Calculated properties

1. the gas-phase dissociative ionization e⁻ + SiF2I2 → SiFI2 + F⁺ + 2 e⁻: r2SCAN-D4//ωB97X-D3(BJ) (remark: not checked against measurements) 0 K thermochemical limit for the reaction 23.80 eV
2. ionizing collision of an electron with a free CClBr2I molecule producing CClBr2 + I⁺ + 2e: ωB97M-V//ωB97X-D3(BJ) 0 K thermochemical limit for the reaction 11.91 eV
3. reaction AlBr3(g) + e⁻ → AlBr2(g) + Br⁻(g): r2SCAN-D4//ωB97X-D3(BJ) (remark: not checked against measurements) 0 K thermochemical limit for the reaction 0.80 eV
4. gas-phase dissociative electron attachment e⁻ + TaEtCl2 → TaEtCl + Cl⁻: B2GP-PLYP-D3(BJ)//ωB97X-D3(BJ) (remark: not checked against measurements; a ground state's spin is unsure) 0 K thermochemical limit for the reaction 1.25 eV